Calculated properties

With DFT (r2SCAN), we obtain for a sheet of ordered Hf0.5Zr0.5S1.5Se0.5 an ionization potential of 6.22 eV.
Calculations on orthorhombic AlAsBa2 (010) in Amm2 (t_film = 12.7 Å) with DFT-PBE yield an electronic density of states near the Fermi level (within about 0.2 eV) of 0.805 states/eV per atom.